Computed values

Compound & Space group & Theory & max. atomic moment [μ_B] & Magnetic polarization J [T] & Absolute spin polarisation at the Fermi level [%] & Lowest energy among non-FM spin configurations, referenced to FM [meV per magnetic atom] \\
\hline
MnCoPtAl & F-43m & r²SCAN & 3.58 & 1.10 & 74 & 187.2 \\